Computed values

SiO2 (amorphous, 4.1 surface OH per nm²), O atom (in C8H11O2Si; bonded to C and Si; accepting an H bond from O) of the adsorbed product of the step O-H* + SiPh(OMe)3 → O-SiPh(OMe)2* + MeOH, θ = 0.69 nm⁻² by r2SCAN ΔSCF on r2SCAN+rVV10 geometries (remark: its lab check passed, but had no case like this; one small patch, and a learned potential made the glass; the surface is metastable, as it has a lower form; the product may have lower forms) => binding energy Eb of the oxygen 1s level with respect to the vacuum level of the surface without adsorbates (calibrated to one measured line) 538.39 eV, O 1s core-level shift with respect to the substrate line 0.19 eV, ΔBE_initial(O 1s) vs. substrate peak 0.15 eV, final-state contribution to the O 1s core-level shift relative to the substrate peak 0.04 eV
reaction Ir(C2H4)2(Cp)* + H* → Ir(C2H4)2* + CpH* on Si-terminated IrSi(011) (axes b < a < c) by optB88-vdW//rev-vdW-DF2 (remark: this method puts whole depositions too far uphill; an adsorbed state has a lower form, perhaps behind a barrier) => reaction energy E_rxn, non-interacting separate adsorbates -2.17 eV
clean (0001) facet of Ru, reaction [C6H5N]H* + Ru(EtCp)(NC4H4) → [C6H5N]Ru(NC4H4)* + EtCpH (Ru(EtCp)(NC4H4) = (ethylcyclopentadienyl)(pyrrolyl)ruthenium) at a full inhibitor layer of aniline (bound by aniline → C6H6N* + ½ H2; 1.9 per nm²), at a gas pressure of 10 Pa, in a 1.57 nm² simulation cell by transition-state theory on optB88-vdW//r2SCAN+rVV10 (remark: not checked against measurements; a higher saddle may lie on the way; other bonds change too; with estimated vibrations) => log10 of the net rate per site in s⁻¹ at 150 °C, for this reaction in the absence of competing ones -8.9, log10 of the net rate per site in s⁻¹ at 250 °C, for this reaction in the absence of competing ones -4.7, log10 of the net rate per site in s⁻¹ at 350 °C, for this reaction in the absence of competing ones -1.9
monoclinic HfO2 (P21/c), As on O's site, on the O site with 4 Hf neighbours at a mean 2.20 Å, net spin 0 μB at charge +5 and 1 μB at charge +4, in a metastable form at charge +5 by hybrid DFT (HSE06) (remark: it has rearranged away from the named sites; one charge is never the lowest (negative U); an unsure charge correction; such values missed their lab check) => Franck–Condon shift dFC in charge state +5, from the geometry of charge state +4 1.59 eV, HR factor, q = +5, starting at the q = +4 geometry 58, ħΩ (charge +5, +5/+4 configuration coordinate) 24 meV, Franck–Condon shift dFC in charge state +4, from the geometry of charge state +5 2.79 eV, HR factor, q = +4, starting at the q = +5 geometry 120, ħΩ (charge +4, +5/+4 configuration coordinate) 22 meV
B2H6 on hydroxylated wurtzite ZnO (10-10) with 3.0 on-top OH, 3.0 bridging OH and 3.0 co-adsorbed H2O molecules per nm², coverage 0.75 per nm², reacted: 1 of its B on 1 O, rearranged, and in the adsorbate 1 B-H bond opened, and in the surface 1 O-H bond opened and 1 O-H bond formed by HSE06-D3//r2SCAN+rVV10 (remark: not checked against measurements; other products may be lower) => reactive adsorption energy E_ads vs. gas-phase adsorbate (more negative = stronger binding) -0.83 eV
Si(100)-(2×1), with one H on each dimer atom, reaction Si-H* + HfCl4 → Si-Cl* + HfHCl3 at a full inhibitor layer of butylphosphonic acid (bound by BuPO3H2 + H* → PC4H10O3* + H2; 5.1 per nm²), 1.18 nm² cell, gas at 10 Pa by transition-state theory on HSE06-D3(BJ)//r2SCAN+rVV10 (remark: not checked against measurements; no saddle was found; the products lie above the transition state; with estimated vibrations) => log10 of the net rate per site in s⁻¹ at 150 °C, for this reaction in the absence of competing ones -25.6, log10 of the net rate per site in s⁻¹ at 250 °C, for this reaction in the absence of competing ones -19.8, log10 of the net rate per site in s⁻¹ at 350 °C, for this reaction in the absence of competing ones -15.9
gallium mononitride, Tc at the Ga position, overall spin moment 1 μB when the defect charge is +1, 0 μB when it is 0 by DD-r2SCAN (remark: such values missed their lab check) => Franck–Condon shift dFC in charge state +1, from the geometry of charge state 0 0.51 eV, HR factor, q = +1, starting at the q = 0 geometry 8.4, ħΩ (charge +1, +1/0 configuration coordinate) 54 meV, Franck–Condon shift dFC in charge state 0, from the geometry of charge state +1 0.50 eV, HR factor, q = 0, starting at the q = +1 geometry 8.4, ħΩ (charge 0, +1/0 configuration coordinate) 52 meV
polar orthorhombic (Pca21) HfO2 with Si on 6.25% of the cation sites, (001) layer biaxially strained by +1%, one Hf30Si2O64 quasirandom cell, no configurational averaging by r2SCAN+rVV10 (remark: the polar phase is strongly distorted) => average Bader charge of Si 3.30 e, average Bader charge of Hf 2.73 e, average Bader charge of O -1.38 e